Simulation summary

| compound | case | theory | average length of the stretching bonds [Å] | interatomic force constant along the bond axis, from the Cartesian Hessian [eV/Å²] | share of the assigned vibration in the band [%] |
|---|---|---|---|---|---|
| (101)-oriented alpha-cristobalite SiO₂ with 4.9 Q3 Si-OH surface sites per nm² | band of the Si-O stretch of OH bonded to Si (mixed with the bend of OH bonded to Si; motion of the slab's own bonds; 5 modes per cell) at the reacting site before the step O-H* + Hf(MeCp)2Me(OMe) → O-Hf(MeCp)Me(OMe)* + MeCpH, computational cell 1.6 nm² in area | r²SCAN+rVV10 | 1.630 | 26.4 | 51 |